Calculated properties

1. Mg4HgSeTe4 in I-4: TASK m_h* (harmonic average over directions) 0.654 mₑ